Calculated properties

At the DFT-PBE level, CaPbNb2O6 (P4mm, No. 99) shows a computed band-gap energy of 0.00 eV.